Calculated properties

Formula & Case & Method & Remark & Result \\
\hline
bare W(110) slab & tetrakis(dimethylamido)hafnium adsorbed on a full inhibitor layer of butanethiol (bound by BuSH → C4H9S* + ½ H2; 6.1 per nm²), less one molecule per cell,, 1.48 nm² slab cell, gas phase at 10 Pa & transition-state theory on optB88-vdW//r2SCAN+rVV10 & not checked against measurements; the reference layer relaxed to a lower form; with estimated vibrations & lg θeq for molecular adsorption at 250 °C, with no reactions considered -7.7 \\
amorphous SiO2 with 4.1×10¹⁴ OH/cm² & RuO4 adsorbed on a full inhibitor layer of (dimethylamino)dimethyl(octyl)silane (bound by SiMe2(nOct)(NMe2) + H* → SiC10H23* + C2H7N; 2.8 per nm²), supercell area of 1.45 nm² & r2SCAN+rVV10 & not checked against measurements; one patch of a glass that a learned potential made; the slab has a lower form & adsorption energy for molecular (undissociated) adsorption, negative if favourable -0.66 eV \\
bare TiN(100) & reaction [C6H6N]* + CCTBA → [C6H6N]Co2(CO)5(C6H10)* + CO (CCTBA = dicobalt hexacarbonyl tert-butylacetylene) at a full inhibitor layer of aniline (bound by aniline → C6H6N* + ½ H2; 4.5 per nm²), less one molecule per cell,, 1.78 nm² cell, gas at 10 Pa & transition-state theory on r2SCAN+rVV10 & not checked against measurements; from a constrained structure, not a true saddle; with estimated vibrations & Arrhenius activation energy of the reaction from the adsorbed state at 250 °C 2.88 eV; log10 of the pre-exponential factor for the reaction from the adsorbed state in s⁻¹ at 250 °C 12.9; log10(k/s⁻¹) from the adsorbed state at 250 °C -14.8; base-10 logarithm of the reactive sticking coefficient, 250 °C -26.5 \\
amorphous HfO2 with 6.7×10¹⁴ OH/cm² & reaction O-H* + HfCp(NMe2)3 → O-Hf(C5H5)(NMe2)2* + HNMe2 (HfCp(NMe2)3 = (cyclopentadienyl)tris(dimethylamido)hafnium) at a full inhibitor layer of 1-hexyne (bound by BuCCH + OH* → C6H9* + H2O; 5.0 per nm²), less one molecule per cell,, 1.19 nm² slab cell, gas phase at 10 Pa & transition-state theory on optB88-vdW//r2SCAN+rVV10 & not checked against measurements; from a constrained structure, not a true saddle; one patch of a glass that a learned potential made; the final products' energy is unknown; with estimated vibrations & log10 of the net turnover frequency in s⁻¹ at 150 °C, neglecting competing reactions -38.2; log10 of the net turnover frequency in s⁻¹ at 250 °C, neglecting competing reactions -32.3; log10 of the net turnover frequency in s⁻¹ at 350 °C, neglecting competing reactions -28.2 \\
bare Ru(0001) slab & reaction Si(OH)(OtBu)3 → C12H27O4Si* + H* (by O-H scission; Si(OH)(OtBu)3 = tris(tert-butoxy)(hydroxy)silane) at a full inhibitor layer of aniline (bound by aniline → C6H6N* + ½ H2; 1.9 per nm²), less one molecule per cell,, 1.57 nm² slab cell, gas phase at 10 Pa & transition-state theory on optB88-vdW//r2SCAN+rVV10 & not checked against measurements; an unconfirmed saddle; with estimated vibrations & Arrhenius activation energy of the reaction from the adsorbed state at 250 °C 0.03 eV; log10(k/s⁻¹) from the adsorbed state at 250 °C 12.8; base-10 logarithm of the reactive sticking coefficient, 250 °C 0.0 \\
bare Cu(111) slab & bis(ethylcyclopentadienyl)ruthenium adsorbed on a full inhibitor layer of 1,3-diisopropylimidazol-2-ylidene (bound by IiPr → IiPr*; 1.3 per nm²), supercell area of 1.48 nm² & optB88-vdW//r2SCAN+rVV10 & not checked against measurements & adsorption energy for molecular (undissociated) adsorption, negative if favourable -0.99 eV \\
β-Si3N4(0001) with 6.0 OH and 6.0 NH per nm², carrying the product of O-H* + RuCpEt(CO)2 → O-Ru(C5H5)(CO)2* + C2H6 & reaction Ru(C5H5)(CO)2* + H2 → RuH(CO)2* + CpH, 1.50 nm² slab cell, gas phase at 10 Pa & transition-state theory on rev-vdW-DF2//r2SCAN+rVV10 & not checked against measurements; a lower path may exist; the slab has a lower form; with estimated vibrations & log10 of the net turnover frequency in s⁻¹ at 150 °C, neglecting competing reactions -18.9; log10 of the net turnover frequency in s⁻¹ at 250 °C, neglecting competing reactions -14.6; log10 of the net turnover frequency in s⁻¹ at 350 °C, neglecting competing reactions -11.7; log10 of the net turnover frequency in s⁻¹ at 450 °C, neglecting competing reactions -9.6 \\